1. hexagonal ZnLiGe [P-6m2, #187]: DFT (r2SCAN) formation energy -0.3 eV per atom
2. tetragonal Pt6FeV [P4/mmm, #123]: DFT (r2SCAN) formation energy -0.4 eV per atom
3. orthorhombic AlFeH3 [Cmcm, #63]: r2SCAN+rVV10 formation energy 0.0 eV per atom
4. orthorhombic Sn2FeF11 [Ibam, #72]: r2SCAN+U formation energy -2.5 eV per atom